Sc₂Zr₂SbAs [I4mm] was studied in r2SCAN, where its calculated electronic band gap equals 0.00 eV.
Within HSE06, PdSe [P42/mbc] is found to have a calculated electronic band gap of 0.92 eV. Experimentally, PdSe (P42/m) has a band gap of 0.2 eV (thermal gap).
C₂₀H₄₀CuN₆O₈ [P1̄] was studied in HSE06, where its calculated electronic band gap equals 4.04 eV.
Na₆PoO₆ [R3̄] was studied in HSE06, where its calculated electronic band gap equals 2.79 eV.
Within HSE06, Ni₂PdPt₂ [C2/m] is found to have a calculated electronic band gap of 0.00 eV.
Within GW (G0W0@r2SCAN), La2NiO4 [I4/mmm] is found to have a calculated electronic band gap of 2.03 eV. When it is measured, the band gap is 4.0 eV (K2NiF4 type).
Within r2SCAN+U, KAgNpBr₆ [P3̄1c] is found to have a calculated electronic band gap of 1.33 eV.
Within HSE06, C20H24CdCl2N8 [P-1] is found to have a calculated electronic band gap of 3.77 eV.
Within r2SCAN+rVV10, C₁₄H₁₄S₂ [P2₁/c] is found to have a calculated electronic band gap of 3.47 eV.
orthorhombic barium chloride was studied in HSE06, where its calculated electronic band gap equals 6.29 eV.
Cu₂Au₄Ge [Cmmm] was studied in HSE06, where its calculated electronic band gap equals 0.00 eV.
Within HSE06, Rb₃Cu₂CdCl₉ [P3̄m1] is found to have a calculated electronic band gap of 0.76 eV.
Within r2SCAN, ScZrPt₆ [P4/mmm] is found to have a calculated electronic band gap of 0.00 eV.
Within r2SCAN+rVV10, C₁₄H₆Dy₂K₂O₁₈ [P1̄] (remark: 4f levels left out) is found to have a calculated electronic band gap of 3.47 eV.
Within HSE06, K₄AgPu₃O₁₂ [Im3̄m] is found to have a calculated electronic band gap of 2.17 eV.
KIr(HF2)F4 [P1] was studied in HSE06, where its calculated electronic band gap equals 2.47 eV.
MnPd₈Al₂ [C2/m] was studied in r2SCAN, where its calculated electronic band gap equals 0.00 eV.
Within HSE06, K₂AlHF₄ [P4/mmm] is found to have a calculated electronic band gap of 7.43 eV.
Within r2SCAN, Ba₂Al₃Si₂ [C2/m] is found to have a calculated electronic band gap of 0.00 eV.
Within r2SCAN, Zr₂RhAs [P2₁/m] is found to have a calculated electronic band gap of 0.00 eV.
Within HSE06, Na₄Bi₃InS₈ [R3̄m] is found to have a calculated electronic band gap of 2.02 eV.
Rb₂Zn(SeO₃)₂ [R3̄m] was studied in HSE06, where its calculated electronic band gap equals 5.88 eV.
CaPdF₄ [P2₁/c] was studied in HSE06, where its calculated electronic band gap equals 3.89 eV.
TbCoH₄ [Cmcm] was studied in HSE06 (remark: 4f levels left out), where its calculated electronic band gap equals 1.11 eV.
CsCe₂CuS₄ [Cmcm] was studied in HSE06, where its calculated electronic band gap equals 1.92 eV.
Within HSE06, Sr₂LaNbN₄ [Pmn2₁] is found to have a calculated electronic band gap of 2.71 eV.
Within r2SCAN, Cu5AgAu6 [Immm] is found to have a calculated electronic band gap of 0.00 eV.
Cs₅AsSe₄Cl₂ [Amm2] was studied in r2SCAN+rVV10, where its calculated electronic band gap equals 1.74 eV.
RbMn3(CO3)4 [R32] was studied in HSE06, where its calculated electronic band gap equals 0.00 eV.
Within r2SCAN, Mg2ZrRh3 [P-3m1] is found to have a calculated electronic band gap of 0.00 eV.
Within HSE06, Cs6HfS4 [P63mc] is found to have a calculated electronic band gap of 0.00 eV.
weberite-type Ag₂MgInF₇ was studied in HSE06, where its calculated electronic band gap equals 3.44 eV.